DD-r2SCANH with spin-orbit coupling run on HgSrO2 (R-3m, rhombohedral) finished: calculated bandgap = 5.15 eV
HSE06 hybrid DFT run on GaInFe4Ta2 (P4/mmm, tetragonal) finished: calculated bandgap = 0.00 eV
HSE06 hybrid DFT run on Cs2AgSbTe4 (Fddd) finished: calculated bandgap = 0.44 eV
HSE06 hybrid DFT run on Cd2HgSeS2 (Imm2, orthorhombic) finished: calculated bandgap = 1.21 eV
r2SCAN meta-GGA run on spinel In2MgS4 finished: calculated bandgap = 2.20 eV
r2SCAN meta-GGA run on ZnB12C2 (Imma, orthorhombic) finished: calculated bandgap = 1.18 eV
r2SCAN meta-GGA run on Fe4CoNi (P3m1) finished: calculated bandgap = 0.00 eV
HSE06 hybrid DFT run on Hg2SiTe4 (I-42m, tetragonal) finished: calculated bandgap = 1.46 eV
HSE06 hybrid DFT run on VCuSr3N3 (P-3, trigonal) finished: calculated bandgap = 0.00 eV
r2SCAN meta-GGA run on Al2Ti3O (P4132, cubic) finished: calculated bandgap = 0.00 eV
r2SCAN meta-GGA run on Fe3Ti (Fm-3m, cubic) finished: calculated bandgap = 0.00 eV
HSE06 hybrid DFT run on Al4AsP3 (P63mc, hexagonal) finished: calculated bandgap = 2.45 eV
r2SCAN+U+rVV10 run on FeKSiO4 (P21, monoclinic) finished: calculated bandgap = 3.17 eV
DD-r2SCANH with spin-orbit coupling run on Ti8Hg6PbSrO24 (R-3, rhombohedral) finished: calculated bandgap = 3.45 eV
r2SCAN+rVV10 run on GaKTe2 (I4/mcm, tetragonal) finished: calculated bandgap = 0.93 eV
HSE06 hybrid DFT run on PbSnS2 (R3m) finished: calculated bandgap = 0.48 eV; vs lab value: PbSnS2 (Pnma): optical gap = 1.05 eV